First-principles data

When ZnMo2O7 (space group No. 1) is calculated with r2SCAN, the E_f is -1.96 eV atom⁻¹.

We ran r2SCAN+rVV10 on Sr3Ge10 (space group No. 166) and found that its E_f is -0.39 eV atom⁻¹.

We ran r2SCAN on BaAuInO4 (space group No. 12) and found that its E_f is -1.60 eV atom⁻¹.

We ran r2SCAN on Ti2GeO2 (space group P1) and found that its E_f is -2.20 eV atom⁻¹.

We ran r2SCAN on Zr2SiO6 (space group P21/c) and found that its E_f is -3.44 eV atom⁻¹.

When CaZrAs (space group No. 139) is calculated with r2SCAN, the E_f is -1.02 eV atom⁻¹.

When chromium vanadate (CrVO4) (space group No. 31) is calculated with r2SCAN+U, the E_f is -2.32 eV atom⁻¹.

When Gd4O5 (space group No. 164) is calculated with r2SCAN, the E_f is -3.41 eV atom⁻¹.